First-principles data

- MgFeP<sub>2</sub>O<sub>7</sub> (space group P-1): r2SCAN+U shifted to the HSE06 gap direct optical absorption onset E<sub>onset</sub> at 1 μm⁻¹ 5.57 eV, calculated absorption edge offset above E<sub>g</sub> 1.25 eV, direct optical absorption onset E<sub>onset</sub> at 10 μm⁻¹ 6.71 eV, 589 nm absorption coefficient due to k-conserving transitions 0.00 per μm, limiting efficiency of a 0.5-micrometre-thick solar cell based on the direct absorption spectrum 0.0 %
- Rb<sub>2</sub>CdP<sub>2</sub>O<sub>7</sub> (space group P2<sub>1</sub>/c): r2SCAN shifted to the HSE06 gap direct optical absorption onset E<sub>onset</sub> at 1 μm⁻¹ 6.00 eV, calculated absorption edge offset above E<sub>g</sub> 0.62 eV, direct optical absorption onset E<sub>onset</sub> at 10 μm⁻¹ 7.09 eV, 589 nm absorption coefficient due to k-conserving transitions 0.00 per μm, limiting efficiency of a 0.5-micrometre-thick solar cell based on the direct absorption spectrum 0.0 %